DFT results

ordered ZnS0.75Se0.25 (Amm2); PBEsol; volume: 20 Å³/atom